DFT results

Al$_{2}$O$_{3}$ (amorphous, 7.2 surface OH per nm²), N atom (bonded to H, N and C; donating an H bond to O) of intact adsorbed benzotriazole, areal coverage of 0.90 per square nanometer by PBEsol ΔSCF on r2SCAN+rVV10 geometries (remark: not checked against measurements; one small patch, and a learned potential made the glass; the surface is metastable, as it has a lower form) → core-level N 1s binding-energy shift (relative to N bonded to H, C and N in gaseous benzotriazole) -0.63 eV